When CrNa3O4 (space group I-42m) is calculated with PBEsol, the near-Fermi-level density of states (DOS, window half-width ≈ 0.2 eV) is 0.581 states/eV per atom, the spin polarization P close to the Fermi level is 100 %, the Voigt–Reuss–Hill shear modulus is 17.82 GPa, the polycrystalline Young's modulus (Hill) is 47.76 GPa, the elastic stiffness constant C11 is 72.37 GPa and the elastic stiffness constant C12 is 36.60 GPa.